Computed values

compound & space group & case & method & remark & Si-29 contact hyperfine constant [MHz] & anisotropic part b of the silicon-29 hyperfine interaction (where A∥ = a + 2b) [MHz] \\
\hline
diamond cubic Si & Fd-3m & interstitial Zr, charge +2, spin 1, about C3v symmetry, nucleus: Si with 4 Si at 2.32 to 2.46 Å and 1 Zr at 2.57 Å, 2.57 Å from the atom with the most spin & r2SCAN on HSE06 geometries & the isotropic part lacks core polarization & 6.19 & 0.93 \\
4H-SiC & - & B at the C position complexed with B at the C position, 4H polytype, charge +1, spin 1/2, on the quasi-cubic site of C and the quasi-cubic site of C, about C1 symmetry, nucleus: Si with 2 C at 1.83 to 1.84 Å and 2 B at 1.97 to 1.98 Å, 1.98 Å from the atom with the most spin & HSE06 & probably depends on the cell's size; the isotropic part lacks core polarization & 13.7 & 3.26 \\
α-quartz SiO$_2$ & P3$_2$21 & interstitial N, charge 0, spin 1/2, about C1 symmetry, nucleus: Si with 4 O at 1.61 Å, 4.23 Å from the atom with the most spin & DD-PBE0 on HSE06 geometries & the isotropic part lacks core polarization & -0.46 & -0.19 \\
beta-Si$_3$N$_4$ & P6$_3$/m & Y at the Si position, charge +1, spin 1, about Cs symmetry, nucleus: Si with 4 N at 1.73 to 1.75 Å, 3.32 Å from the atom with the most spin, mean of 2 alike & r2SCAN on HSE06 geometries & the isotropic part lacks core polarization & 3.50 & -0.42 \\